DFT results

gaseous GaBr3(CO)⁺, doublet, cation of: tribromo(carbonyl)gallium by ωB97X-D3(BJ) => shortest Ga-Br distance (center to ligand) 2.206 Å, longest Ga-Br distance (center to ligand) 2.336 Å, Ga-C distance 2.211 Å, smallest Br-Ga-Br angle 77 degrees, largest Br-Ga-Br angle 133 degrees, smallest Br-Ga-C angle 101 degrees
gaseous GaBr3(NHMe2)⁻, doublet, anion of: tribromo(dimethylamine)gallium by ωB97X-D3(BJ) => shortest Ga-Br distance (center to ligand) 2.449 Å, longest Ga-Br distance (center to ligand) 2.624 Å, Ga-N distance 2.168 Å, smallest Br-Ga-Br angle 104 degrees, largest Br-Ga-Br angle 146 degrees, smallest Br-Ga-N angle 82 degrees